Computed values

Zr2Ni3CuAl2 (P3m1); r²SCAN; Im ε_inter at ħω = 0.5 eV 39; Im ε_inter at ħω = 0.75 eV 42; Im ε_inter at ħω = 1 eV 24; Im ε_inter at ħω = 1.25 eV 15; Im ε_inter at ħω = 1.5 eV 13; Im ε_inter at ħω = 2 eV 16
TiTaMnRu (P4mm); r²SCAN; Im ε_inter at ħω = 3 eV 28; Im ε_inter at ħω = 5 eV 17
BaMgPt2Sn (I-4m2); r²SCAN; Im ε_inter at ħω = 0.5 eV 61; Im ε_inter at ħω = 0.75 eV 41; Im ε_inter at ħω = 1 eV 23; Im ε_inter at ħω = 1.25 eV 25; Im ε_inter at ħω = 1.5 eV 19; Im ε_inter at ħω = 2 eV 9.9
Ca4Pd3Si (Pmm2); r²SCAN; Im ε_inter at ħω = 3 eV 7.3; Im ε_inter at ħω = 5 eV 4.3
Ga5Ge (Cmmm); r²SCAN; Im ε_inter at ħω = 0.5 eV 168; Im ε_inter at ħω = 0.75 eV 80; Im ε_inter at ħω = 1 eV 62; Im ε_inter at ħω = 1.25 eV 63; Im ε_inter at ħω = 1.5 eV 46; Im ε_inter at ħω = 2 eV 26
HoAuSn (P63mc); r²SCAN; Im ε_inter at ħω = 3 eV 15; Im ε_inter at ħω = 5 eV 7.9
Ta2NiAs (Amm2); r²SCAN; Im ε_inter at ħω = 3 eV 18; Im ε_inter at ħω = 5 eV 14
Sc3Cu2In3 (P-62m); r²SCAN; Im ε_inter at ħω = 0.5 eV 48; Im ε_inter at ħω = 0.75 eV 30; Im ε_inter at ħω = 1 eV 32; Im ε_inter at ħω = 1.25 eV 32; Im ε_inter at ħω = 1.5 eV 19; Im ε_inter at ħω = 2 eV 19
ordered Hg0.5Zn0.5O (I-42d); r²SCAN; Im ε_inter at ħω = 0.5 eV 6.2; Im ε_inter at ħω = 0.75 eV 5.1; Im ε_inter at ħω = 1 eV 4.4; Im ε_inter at ħω = 1.25 eV 3.7; Im ε_inter at ħω = 1.5 eV 3.3; Im ε_inter at ħω = 2 eV 2.8
La3Al2Sn4 (C2/m); r²SCAN; Im ε_inter at ħω = 3 eV 17; Im ε_inter at ħω = 5 eV 7.9
Ni3Zn5 (Cmmm); r²SCAN; Im ε_inter at ħω = 0.5 eV 73; Im ε_inter at ħω = 0.75 eV 34; Im ε_inter at ħω = 1 eV 25; Im ε_inter at ħω = 1.25 eV 19; Im ε_inter at ħω = 1.5 eV 16; Im ε_inter at ħω = 2 eV 10
Sr2Pt2Ag (Immm); r²SCAN; Im ε_inter at ħω = 3 eV 8.7; Im ε_inter at ħω = 5 eV 5.4
Ca4Rh7Sb6 (Im-3m); r²SCAN; Im ε_inter at ħω = 0.5 eV 45; Im ε_inter at ħω = 0.75 eV 46; Im ε_inter at ħω = 1 eV 30; Im ε_inter at ħω = 1.25 eV 30; Im ε_inter at ħω = 1.5 eV 27; Im ε_inter at ħω = 2 eV 18
LaRh2In (P4/mmm); r²SCAN; Im ε_inter at ħω = 0.5 eV 26; Im ε_inter at ħω = 0.75 eV 35; Im ε_inter at ħω = 1 eV 40; Im ε_inter at ħω = 1.25 eV 42; Im ε_inter at ħω = 1.5 eV 39; Im ε_inter at ħω = 2 eV 17
Sc6AuZn5 (Cmmm); r²SCAN; Im ε_inter at ħω = 0.5 eV 50; Im ε_inter at ħω = 0.75 eV 22; Im ε_inter at ħω = 1 eV 11; Im ε_inter at ħω = 1.25 eV 15; Im ε_inter at ħω = 1.5 eV 20; Im ε_inter at ħω = 2 eV 15
Sr3Fe2NbO9 (P-3m1); r²SCAN+U; Im ε_inter at ħω = 0.5 eV 11; Im ε_inter at ħω = 0.75 eV 11; Im ε_inter at ħω = 1 eV 3.4; Im ε_inter at ħω = 1.25 eV 3.2; Im ε_inter at ħω = 1.5 eV 2.8; Im ε_inter at ħω = 2 eV 1.3
Sr2ZnGe3 (P63/mmc); r²SCAN; Im ε_inter at ħω = 3 eV 20; Im ε_inter at ħω = 5 eV 5.7
Sr2PtSi2 (C2/m); r²SCAN; Im ε_inter at ħω = 3 eV 7.8; Im ε_inter at ħω = 5 eV 5.7
Mg2Pt2In (P4/mbm); r²SCAN; Im ε_inter at ħω = 3 eV 11; Im ε_inter at ħω = 5 eV 5.0
La2ZnSi (Fm-3m); r²SCAN; Im ε_inter at ħω = 0.5 eV 15; Im ε_inter at ħω = 0.75 eV 37; Im ε_inter at ħω = 1 eV 29; Im ε_inter at ħω = 1.25 eV 51; Im ε_inter at ħω = 1.5 eV 24; Im ε_inter at ħω = 2 eV 19
Ti3Ni2Pd2P4 (Pm); r²SCAN; Im ε_inter at ħω = 0.5 eV 23; Im ε_inter at ħω = 0.75 eV 37; Im ε_inter at ħω = 1 eV 38; Im ε_inter at ħω = 1.25 eV 34; Im ε_inter at ħω = 1.5 eV 27; Im ε_inter at ħω = 2 eV 21
Ca6Ag5Zn (Cmmm); r²SCAN; Im ε_inter at ħω = 0.5 eV 19; Im ε_inter at ħω = 0.75 eV 5.9; Im ε_inter at ħω = 1 eV 3.5; Im ε_inter at ħω = 1.25 eV 4.1; Im ε_inter at ħω = 1.5 eV 4.6; Im ε_inter at ħω = 2 eV 7.2
Mg2ZnGa (P21/m); r²SCAN; Im ε_inter at ħω = 3 eV 12; Im ε_inter at ħω = 5 eV 2.3
CaAg11Zn (C2/m); r²SCAN; Im ε_inter at ħω = 0.5 eV 95; Im ε_inter at ħω = 0.75 eV 56; Im ε_inter at ħω = 1 eV 35; Im ε_inter at ħω = 1.25 eV 19; Im ε_inter at ħω = 1.5 eV 11; Im ε_inter at ħω = 2 eV 5.0
IrAl5 (I4/mcm); r²SCAN; Im ε_inter at ħω = 0.5 eV 18; Im ε_inter at ħω = 0.75 eV 26; Im ε_inter at ħω = 1 eV 26; Im ε_inter at ħω = 1.25 eV 28; Im ε_inter at ħω = 1.5 eV 21; Im ε_inter at ħω = 2 eV 25
Y4SnAsSe2 (P2/m); r²SCAN+rVV10; Im ε_inter at ħω = 0.5 eV 5.2; Im ε_inter at ħω = 0.75 eV 4.8; Im ε_inter at ħω = 1 eV 3.9; Im ε_inter at ħω = 1.25 eV 6.6; Im ε_inter at ħω = 1.5 eV 8.6; Im ε_inter at ħω = 2 eV 7.8
PtAu6Zn (I4/mmm); r²SCAN; Im ε_inter at ħω = 3 eV 9.0; Im ε_inter at ħω = 5 eV 5.5
SrMg9Zn2 (I41/amd); r²SCAN; Im ε_inter at ħω = 3 eV 5.3; Im ε_inter at ħω = 5 eV 1.2
Sc4Sb2N (I4/mmm); r²SCAN; Im ε_inter at ħω = 3 eV 10; Im ε_inter at ħω = 5 eV 9.1
VWN (P4/nmm); r²SCAN; Im ε_inter at ħω = 3 eV 21; Im ε_inter at ħω = 5 eV 16
Ta7Nb5 (Cmmm); r²SCAN; Im ε_inter at ħω = 3 eV 18; Im ε_inter at ħω = 5 eV 19
Mg2Pd3Pt4 (C2/m); r²SCAN; Im ε_inter at ħω = 0.5 eV 88; Im ε_inter at ħω = 0.75 eV 64; Im ε_inter at ħω = 1 eV 51; Im ε_inter at ħω = 1.25 eV 42; Im ε_inter at ħω = 1.5 eV 37; Im ε_inter at ħω = 2 eV 26